The reaction O-[C3H9Si]* + MoO2Cl2 → O-MoOCl2(O[C3H9Si])* at a full inhibitor layer of (dimethylamino)trimethylsilane (bound by SiMe3(NMe2) + H* → SiC3H9* + C2H7N; 3.1 per nm²), less one molecule per cell, on hydroxylated m-HfO2(-111) (2.3 terminal OH/nm², 2.3 bridging OH/nm²) (1.31 nm² supercell) was studied in r²SCAN+rVV10 (remark: the reference layer relaxed to a lower form), where its shorter forming-or-breaking Si-O distance at the TS equals 1.81 Å, its longer active Si-O distance in the transition state equals 2.19 Å and its d_TS(Mo–O), reacting atoms equals 1.99 Å.